First-principles data

r²SCAN+rVV10 run on cubic Sr4Bi3I [Im-3m] finished: heat of formation = -1.11 eV per atom
DFT (PBEsol) run on ZrSnO4 [Cmmm] finished: heat of formation = -2.58 eV per atom